Calculations on Na2TaNbO6 (space group R3) with r2SCAN yield a mean electron effective mass of 0.76 electron masses.

Calculations on Ni2Pt (space group Cmcm) with PBEsol+DMFT yield a largest lasting moment of a d shell in the paramagnet of 0.334 μB, a largest instantaneous moment of a d shell of 1.064 μB and a mass enhancement of the quasiparticles of 1.897.

Calculations on a neutral Cl vacancy (site 3 of 3) in Ru2Cl5I (space group Amm2) (32-atom cell, from the pure elements) with rVV10 yield a formation energy of 2.6 eV.

Calculations on a neutral vacant oxygen site (Va_O) (next to 1 Co) in CoHfSr4O8 (space group Cmmm) (simulation box of 28 atoms) with HISS yield a theoretical gap between filled and empty levels of 2.777 eV, a net spin moment of the cell of 4 μB and a largest spin moment on one atom of 1.755 μB.